Simulation summary

* monoclinic La₅YBi₂Te₄ (C2, monoclinic): r2SCAN mean distance from Y to its 6 nearest neighbours 3.166 Å, mean distance from La to its 6 nearest neighbours 3.267 Å
* monoclinic Y₂Hf₄C₃N₃ (P2/m, monoclinic): r2SCAN mean distance from Y to its 6 nearest neighbours 2.457 Å
* YClBr2 (C2/m): r2SCAN+D3(BJ) mean distance from Y to its 6 nearest neighbours 2.744 Å
* CaYLuO4 (Cmc21): r2SCAN mean distance from Y to its 6 nearest neighbours 2.285 Å
* YBiMo2N6 (C2/c): r2SCAN mean distance from Y to its 6 nearest neighbours 2.383 Å, mean distance from Bi to its 6 nearest neighbours 2.620 Å
* monoclinic LaY₃Lu₂N₆ (C2, monoclinic): r2SCAN mean distance from Y to its 6 nearest neighbours 2.457 Å, mean distance from Lu to its 6 nearest neighbours 2.426 Å
* monoclinic YLuSc₂InN₅ (C2, monoclinic): HSE06 mean distance from Y to its 6 nearest neighbours 2.373 Å, mean distance from Lu to its 6 nearest neighbours 2.344 Å
* monoclinic Y₂In₄O₉ (Cm, monoclinic): r2SCAN mean distance from Y to its 6 nearest neighbours 2.306 Å, mean distance from In to its 6 nearest neighbours 2.233 Å
* monoclinic LaY₂Lu₃N₆ (C2/m, monoclinic): r2SCAN mean distance from Y to its 6 nearest neighbours 2.450 Å, mean distance from Lu to its 6 nearest neighbours 2.420 Å